When the reaction MoO2Br* + H2 → MoHO2* + HBr on amorphous HfO₂ with 6.7 OH/nm², functionalized by O-H* + MoO₂Br₂ → O-MoO₂Br* + HBr (1.19 nm² supercell) is calculated with r2SCAN+rVV10 (remark: one patch of a glass that a learned potential made), the Bader charge of the reacting Mo atom at the transition state is 2.59 e and the Bader charge of the reacting Br atom at the transition state is -0.47 e.

We ran transition-state theory on rev-vdW-DF2//r2SCAN+rVV10 on the reaction [C6H5O]* + HfCl4 → Cl* + [C6H5O]HfCl3 at a full inhibitor layer of phenol (bound by phenol + OH* → C6H5O* + H2O; 4.1 per nm²) on amorphous SiO₂ with 4.1 OH/nm² (at a gas pressure of 10 Pa, in a 1.45 nm² simulation cell) (remark: not checked against measurements; one patch of a glass that a learned potential made; the slab has a lower form; with estimated vibrations) and found that its Arrhenius activation energy of the reaction from the adsorbed state (250 °C) is 2.41 eV, its log10 of the rate constant of the reaction from the adsorbed state in s⁻¹ (250 °C) is -11.6, its log10 of the reverse rate constant in s⁻¹ (250 °C) is -5.3 and its log10 of the reaction probability per collision (250 °C) is -24.7.

We ran r2SCAN+rVV10 on the reaction [C4H9S]* + ZrCl4 → Cl* + [C4H9S]ZrCl3* at a full inhibitor layer of butanethiol (bound by BuSH → C4H9S* + ½ H2; 6.1 per nm²), less one molecule per cell, on clean W(110) (1.48 nm² supercell) (remark: the reference layer relaxed to a lower form) and found that its Bader charge of the reacting W atom at the transition state is -0.18 e, its Bader charge of the reacting S atom at the transition state is -0.69 e, its Bader charge of the reacting Zr atom at the transition state is 2.06 e and its Bader charge of the reacting Cl atom at the transition state is -0.67 e.

When bis(ethylcyclopentadienyl)ruthenium adsorbed on a full inhibitor layer of imidazole (bound by imidazole → C3H3N2* + ½ H2; 6.1 per nm²), less one molecule per cell, on clean Cu(111) (1.48 nm² supercell) is calculated with r2SCAN+rVV10, the shortest distance from the molecule's H to an inhibitor's C is 2.60 Å, the height of the precursor's Ru above the undisturbed layer's top heavy atom is 2.7 Å and the net Bader charge of the adsorbed molecule is -0.01 e.